1. ruthenium aluminide (RuAl) (Pm-3m), Rh diffusion via vacancies, on the Ru sublattice, in a pair with one Ru vacancy: r2SCAN net Bader charge of the Rh atom in the transition state -1.99 e, local magnetic moment on Rh in the transition state 0 Bohr magnetons, V_rel (saddle point) 1.7 Å³, nearest rhodium-aluminum distance at the transition state 2.57 Å, nearest rhodium-ruthenium distance at the transition state 2.90 Å
2. Rh interstitial in a-SnO2, charge state +3, ground-state site in each structural model, averaged over models: r2SCAN (remark: a learned potential made the glass; charge or spin leaves the guest in some cells) QTAIM charge of Rh 1.48 e, total magnetisation 1 Bohr magnetons
3. AlTiN2 (I4_1/amd), Rh diffusion via vacancies, alloy with ordered site occupancy, diffusing atom at a N lattice site, forming a pair with a missing N atom: r2SCAN net Bader charge of the Rh atom in the transition state -1.86 e, local magnetic moment on Rh in the transition state 0 Bohr magnetons, V_rel (saddle point) 21.0 Å³, nearest rhodium-nitrogen distance at the transition state 2.07 Å, nearest rhodium-titanium distance at the transition state 2.21 Å, nearest rhodium-aluminum distance at the transition state 2.21 Å
4. an extra Rh atom in hydrogenated amorphous silicon carbonitride (SiCN:H) with 21% H, charge 0, mean over cells: r2SCAN (remark: the glass is a bond-switching model; a saddle is unconfirmed) Bader charge of Rh at the highest-energy point of the migration path -0.04 e, transition-state total magnetic moment for migration 1 Bohr magnetons, NN distance of Rh (migration transition state, TS) 1.82 Å, E_strain(TS) of the amorphous host, migration 1.01 eV
5. clean Rh(111) surface, surface Rh atom (bonded to 9 Rh, and to Cl of the adsorbate; level with the adsorbate-free surface's top heavy atom; one of 5 alike) beside reacted GaCl3 (split into ClGa (on Rh) and 2 × Cl (on Rh)), θ = 1.01 nm⁻²: r²SCAN on r²SCAN+rVV10 geometries (remark: other products may be lower) Q_Bader of Rh (ground state) 0.07 e, final-state partial charge on Rh from Bader analysis, including the charge of the core hole -0.05 e, difference between the highest and lowest initial-state Rh 3d5/2 shifts of like atoms 0.11 eV
6. Rh interstitial in a-Al2SiO5, net charge 0, mean of the cells: r2SCAN (remark: a learned potential made the glass) Bader charge of Rh at the highest-energy point of the migration path -0.15 e, transition-state total magnetic moment for migration 1 Bohr magnetons, NN distance of Rh (migration transition state, TS) 2.12 Å, E_strain(TS) of the amorphous host, migration 1.22 eV